Compound & Space group & Case & Method & Result \\
\hline
BaZn$_{2}$O$_{3}$ & Immm & - & r2SCANh & static dielectric constant 23 \\
ZnAl$_{2}$O$_{4}$ spinel & - & - & r2SCAN0 & computed band gap 7.3 eV \\
Sr$_{2}$Fe$_{2}$O$_{5}$ & Ima2 & - & r2SCAN+U & lowest optical vibration at Γ 109 cm⁻¹ \\
CaRhBi & Pnma & (010) slab & r2SCAN+rVV10 & surface energy 1.0 J/m2 \\
SrZr$_{4}$Te$_{8}$ & C2/m & - & PBEsol & density 5.66 g/cm³; energy above competing phases 44 meV/atom; states at Fermi level 0.46 per eV per atom \\
Bi$_{2}$GeO$_{5}$ & Cmc2$_{1}$ & - & G0W0@r2SCAN & complexity factor of the holes by G0W0 1.4; hole mass by G0W0, in the lightest direction 0.93 mₑ; hole mass by G0W0, in the heaviest direction 5.39 mₑ; assured complexity factor of the holes by G0W0 1.4; assured density-of-states mass of the holes by G0W0 2.54 mₑ \\
CsDyCdTe$_{3}$ & Cmcm & - & r2SCAN+rVV10 with the gap of HSE06, with independent particles & film's extinction coefficient k at 193 nm 2.07; film's refractive index n at 193 nm 1.86 \\
6H-SiC & P6$_{3}$mc & - & r²SCAN & lattice thermal conductivity in its best direction at 300 K by the Boltzmann equation in r2SCAN 420.59 W/(m K) \\
La$_{3}$IrSn & Pnma & - & r²SCAN & density 7.80 g/cm³; energy above competing phases -16 meV/atom; cohesive energy 5.28 eV/atom; states at Fermi level 0.67 per eV per atom \\
Pd$_{5}$AgP & P4/mmm & - & r²SCAN & width of the hyperbolic range of photon energy 0.00 eV; chroma C* 3; lightness L* 79; redness a* 1; yellowness b* 3; least plasma energy over polarisations 4.83 eV \\
MnP-type ZrTe & - & - & r²SCAN & density 7.31 g/cm³; energy above competing phases 26 meV/atom; states at Fermi level 0.37 per eV per atom \\
HgPt$_{2}$Te$_{3}$ & P$\bar{3}$m1 & - & r2SCAN+rVV10 & volume 25 Å³/atom \\